With r²SCAN, we obtain for TiFe3Cd2 (space group P4/mmm) (on the lattice of TiFe3Al2) (remark: doubtful) a density of electronic states g(E) within roughly 0.2 eV on either side of the Fermi level of 0.591 states/eV per atom, a spin polarization P close to the Fermi level of -31.28 % and a largest single-site spin moment (m_max) of 2.629 μB.